Calculated properties

Y4GaScN6 (space group C2/m, monoclinic) | hybrid DFT (HSE06) | theoretical density 5.785 g cm⁻³ | mean NN distance 2.293 angstrom | a 5.849 angstrom | b 9.950 angstrom | lattice parameter c 5.849 angstrom | β angle of the conventional unit cell 110.8 degrees
V8AlGa3 (space group Immm) | DFT (r2SCAN) | theoretical density 6.456 g cm⁻³ | mean NN distance 2.552 angstrom | a 4.415 angstrom | b 8.496 angstrom | lattice parameter c 8.828 angstrom | avg. distance from Ga to its 10 NNs 2.687 angstrom
Ba3Sr3SnGeO2 (space group R-3m, rhombohedral) | DFT (r2SCAN) | theoretical density 5.109 g cm⁻³ | mean NN distance 2.836 angstrom | a 7.449 angstrom | lattice parameter c 18.23 angstrom | avg. distance from Sn to its 12 NNs 3.723 angstrom | avg. distance from Ge to its 12 NNs 3.723 angstrom
Zr4Fe2Pt2Sb3As (space group C2, monoclinic) | hybrid DFT (HSE06) | theoretical density 9.364 g cm⁻³ | mean NN distance 2.594 angstrom | a 13.60 angstrom | b 6.176 angstrom | lattice parameter c 6.161 angstrom | β angle of the conventional unit cell 116.4 degrees
In3Al2P2N2As (space group Pm, monoclinic) | DFT (r2SCAN) | theoretical density 4.801 g cm⁻³ | mean NN distance 2.194 angstrom | a 6.585 angstrom | b 3.814 angstrom | lattice parameter c 15.66 angstrom | β angle of the conventional unit cell 97.61 degrees
PdPtSi2S6 (space group Cm, monoclinic) | r2SCAN+rVV10 | theoretical density 4.399 g cm⁻³ | mean NN distance 2.179 angstrom | a 14.04 angstrom | b 3.419 angstrom | lattice parameter c 9.124 angstrom | β angle of the conventional unit cell 108.5 degrees
Cu4ZnCdSn2S8 (space group C2, monoclinic) | hybrid DFT (HSE06) | theoretical density 4.606 g cm⁻³ | mean NN distance 2.357 angstrom | a 7.771 angstrom | b 11.04 angstrom | lattice parameter c 7.779 angstrom | β angle of the conventional unit cell 90.01 degrees
Ca3Ag3As2P (space group P-62m, hexagonal) | DFT (r2SCAN) | theoretical density 5.504 g cm⁻³ | mean NN distance 2.809 angstrom | a 7.157 angstrom | lattice parameter c 4.249 angstrom | avg. distance from As to its 9 NNs 2.944 angstrom | avg. distance from P to its 9 NNs 2.808 angstrom
Ca2ZnCdAsP (space group Pm, monoclinic) | hybrid DFT (HSE06) | theoretical density 4.233 g cm⁻³ | mean NN distance 2.710 angstrom | a 6.868 angstrom | b 4.200 angstrom | lattice parameter c 10.08 angstrom | β angle of the conventional unit cell 101.1 degrees
BaCaRh4In2 (space group P2/m, monoclinic) | DFT (r2SCAN) | theoretical density 6.947 g cm⁻³ | mean NN distance 2.718 angstrom | avg. distance from Ba to its 2 NNs 2.956 angstrom | avg. distance from Ca to its 2 NNs 2.741 angstrom
CdSn3Te4 (space group Pm-3m) | DFT (r2SCAN) | theoretical density 6.540 g cm⁻³ | mean NN distance 3.144 angstrom | a 6.288 angstrom | avg. distance from Sn to its 6 NNs 3.144 angstrom | avg. distance from Cd to its 6 NNs 3.144 angstrom
CoNi3B4 (space group Cm, monoclinic) | DFT (r2SCAN) | theoretical density 7.383 g cm⁻³ | mean NN distance 1.929 angstrom | a 5.808 angstrom | b 5.937 angstrom | lattice parameter c 3.909 angstrom | β angle of the conventional unit cell 111.8 degrees
W6PdIr (space group Pm-3) | DFT (r2SCAN) | theoretical density 18.59 g cm⁻³ | mean NN distance 2.560 angstrom | a 5.002 angstrom | avg. distance from Ir to its 12 NNs 2.792 angstrom | avg. distance from Pd to its 12 NNs 2.801 angstrom
Sr3PbO4 (space group Pm-3m) | DFT (r2SCAN) | theoretical density 6.419 g cm⁻³ | mean NN distance 2.585 angstrom | a 5.169 angstrom | avg. distance from Sr to its 6 NNs 2.585 angstrom | avg. distance from Pb to its 6 NNs 2.585 angstrom
Mo3VTe2Se6 (space group Pm, monoclinic) | r2SCAN+D3(BJ) | theoretical density 6.913 g cm⁻³ | mean NN distance 2.541 angstrom | a 5.845 angstrom | b 3.368 angstrom | lattice parameter c 13.03 angstrom | β angle of the conventional unit cell 90.04 degrees
Nb8NiPt3 (space group C2/m) | DFT (r2SCAN) | theoretical density 11.59 g cm⁻³ | mean NN distance 2.743 angstrom | a 8.402 angstrom | b 7.358 angstrom | lattice parameter c 6.760 angstrom | β angle of the conventional unit cell 108.0 degrees
AgCuAlGaSe4 (space group Pm) | DFT (r2SCAN) | theoretical density 5.225 g cm⁻³ | mean NN distance 2.436 angstrom | a 7.133 angstrom | b 3.941 angstrom | lattice parameter c 7.138 angstrom | β angle of the conventional unit cell 112.4 degrees
Ba8Sb3AsH4 (space group I4mm, tetragonal) | hybrid DFT (HSE06) | theoretical density 5.130 g cm⁻³ | mean NN distance 2.834 angstrom | a 7.214 angstrom | lattice parameter c 19.19 angstrom | avg. distance from Sb to its 14 NNs 3.756 angstrom | avg. distance from As to its 14 NNs 3.718 angstrom
Nb5TaGe4 (space group P4/m, tetragonal) | DFT (r2SCAN) | theoretical density 9.332 g cm⁻³ | mean NN distance 2.609 angstrom | a 6.842 angstrom | lattice parameter c 3.557 angstrom | avg. distance from Nb to its 4 NNs 2.673 angstrom
SrPbCuO3 (space group C2/c, monoclinic) | DFT (r2SCAN) | theoretical density 7.625 g cm⁻³ | mean NN distance 2.142 angstrom | a 5.278 angstrom | b 12.76 angstrom | lattice parameter c 5.291 angstrom | β angle of the conventional unit cell 96.50 degrees
YScNb2O8 (space group P2, monoclinic) | DFT (r2SCAN) | theoretical density 5.150 g cm⁻³ | mean NN distance 1.954 angstrom | a 5.006 angstrom | b 5.587 angstrom | lattice parameter c 5.172 angstrom | β angle of the conventional unit cell 93.74 degrees
Ba2HgIn (space group Immm, orthorhombic) | DFT-PBEsol | theoretical density 6.921 g cm⁻³ | mean NN distance 3.582 angstrom | avg. distance from Hg to its 8 NNs 3.582 angstrom
Ca4Bi4O8IBr2Cl (space group P1) | hybrid DFT (HSE06) | theoretical density 5.895 g cm⁻³ | mean NN distance 2.447 angstrom | a 6.867 angstrom | b 7.959 angstrom | lattice parameter c 7.979 angstrom | avg. distance from Br to its 22 NNs 3.778 angstrom
Ta6InSn (space group Pm-3, cubic) | DFT (r2SCAN) | theoretical density 14.74 g cm⁻³ | mean NN distance 2.724 angstrom | a 5.297 angstrom | avg. distance from Sn to its 12 NNs 2.960 angstrom | avg. distance from In to its 12 NNs 2.962 angstrom